DFT results

PBEsol run on Zr8Si (I4/mmm, tetragonal) finished: V/N = 20.9 Å³/atom